Calculated properties

Within r2SCAN, a neutral Hf-on-Nb antisite defect in Hf3Nb2C5 [C2/m, No. 12] (pure-element reservoirs, 30-atom supercell) is found to have a formation energy of -0.87 eV.
The neutral C interstitial in Zr2Al [I4/mcm, No. 140] (supercell of 24 atoms, under aluminum-rich conditions) was studied in PBEsol (remark: doubtful: it includes the strain energy of another functional's geometry), where its formation energy equals -0.53 eV.
Within PBE, a neutral Zn vacancy (site 4 of 4) in MgZn4O5 [Cm] (30-atom cell, from the pure elements) is found to have a formation energy of 5.43 eV.
Within PBEsol, a neutral Sb monovacancy (next to 1 Al and 3 Ga) in ordered Ga0.4Al0.6Sb [Imm2, No. 44] (pure-element reservoirs, 30-atom supercell) is found to have a formation energy of 2.94 eV.
A neutral Cu-on-Ni antisite defect in CoNiCu4 [R-3m, No. 166] (pure-element reservoirs, 24-atom supercell) was studied in PET-OMat-S (machine-learned potential), where its formation energy equals -0.20 eV.
Within PBEsol, the neutral N interstitial in IrO2 [P4_2/mnm, No. 136] (supercell of 24 atoms, under oxygen-rich conditions) is found to have a formation energy of 3.62 eV.
A neutral Te-on-Ta antisite defect in TaMoS2Te2 [P-6m2, No. 187] (pure-element reservoirs, 24-atom supercell) was studied in r²SCAN+rVV10 (remark: doubtful: it includes the strain energy of another functional's geometry), where its formation energy equals 5.32 eV.
The neutral Cu interstitial in MoTaS4 [P-6m2, No. 187] (pure-element reservoirs, 24-atom supercell) was studied in PET-OMat-S (machine-learned potential) (remark: doubtful: it includes the strain energy of another functional's geometry), where its formation energy equals 0.06 eV.